Task: estimate the GGA-PBEsol result for Ge2ZrTiO6 (Pmm2) (at 3 GPa).
Answer: calculated smallest direct gap 2.026 eV

Q: What does r²SCAN give for V2Se5 (I4/mmm) (at 2 GPa)?
A: The density of states within about 0.2 eV of the Fermi level is 0.670 states/eV per atom.

Task: estimate the optB88-vdW result for ReSSe (P6_3mc).
Answer: lowest optical phonon at the zone centre (negative if imaginary) 23.42 cm⁻¹

Task: estimate the RPBE+D3 result for B1 MgO.
Answer: hole mass (harmonic mean over directions) 0.942 m_e